Computed values

Mg0.375Cd0.625Te–CdTe heterointerface, strained to CdTe (001) by HSE06 + spin-orbit coupling -> conduction-band edge of CdTe above that of Mg0.375Cd0.625Te -0.338 eV, valence-band edge of Mg0.375Cd0.625Te above that of CdTe -0.227 eV, calculated E_g(Mg0.375Cd0.625Te) 1.83 eV, calculated E_g(CdTe) 1.27 eV
monoclinic MoO2(10-1) deposited on cubic NiSi2(111) by r2SCAN+rVV10 -> interfacial work of separation 1.58 J/m², shortest film–substrate distance 1.66 Å, ΔΦ (MoO2 relative to NiSi2) 0.112 eV
P21/c MoO2(10-1) on Cmcm HfSi2(001) by r2SCAN+rVV10 -> interfacial work of separation 1.88 J/m², shortest film–substrate distance 1.66 Å, ΔΦ (MoO2 relative to HfSi2) 1.74 eV
Hf3SnO8 (space group #3) by r2SCAN+rVV10 -> interfacial adhesion work W_adh with Ag(111) at the r²SCAN+rVV10 level 1.05 J/m², W_ad/W_coh with Ag(111) (r²SCAN+rVV10) 0.45
(011) CaZn2 surface (space group #74) by DFT-r2SCAN -> surface energy σ 0.70 J/m²
cubic Cu3TaS4(110)/cubic GaAs(110) interface by r2SCAN+rVV10 with HSE06 band edges -> valence-band edge of Cu3TaS4 above that of GaAs -0.717 eV, conduction-band edge of Cu3TaS4 above that of GaAs 0.824 eV
orthorhombic YGe3(010)/cubic GaAs(110) Schottky contact by r2SCAN+rVV10 with HSE06 band edges (remark: this method failed a lab check: a barrier's change between two metals on one substrate) -> n-type Schottky barrier height 1.06 eV, p-type Schottky barrier height 0.244 eV
(001) MnCo2Ga8 surface (space group #65) by DFT-r2SCAN -> surface energy σ 1.16 J/m²
Ga0.8125Al0.1875N–Ga0.125Al0.875N heterointerface, strained to Ga0.8125Al0.1875N (10−10) by HSE06 + spin-orbit coupling (remark: this method failed a lab check: barrier for holes) -> valence-band edge of Ga0.8125Al0.1875N above that of Ga0.125Al0.875N 0.495 eV
W0.5Mo0.5S2/HfS2 van der Waals heterostructure by HSE06 with r2SCAN's spin-orbit shift -> calculated E_g(HfS2) 2.01 eV, calculated E_g(W0.5Mo0.5S2) 2.05 eV
Fm-3m YSb(100) on P-4m2 InGaP2(100) [zincblende (110)] by r2SCAN+rVV10 (remark: this method failed a lab check: work of separation) -> interfacial work of separation 0.645 J/m²
P63/mmc Cd(0001) on Fm-3m Cu(100), fit 4 by r2SCAN+rVV10 -> interfacial work of separation 2.11 J/m², shortest film–substrate distance 2.70 Å, ΔΦ (Cd relative to Cu) -0.757 eV